DFT results

crystal & symmetry & system & theory & result \\
\hline
ordered MoTiSi1.5Ge0.5 & Pm & (001) biaxial strain, ε = -0.5% & DFT (PBEsol) & N(E) within ~0.2 eV of EF 0.464 states/eV per atom; E_strain 0.397 meV atom⁻¹; average in-plane stress (tensile positive) -0.973 GPa \\
ordered Ta1.5Nb1.5Sn & Pmm2 & - & PET-OMat-S (machine-learned potential) & mean atomic volume 19 A^3/atom \\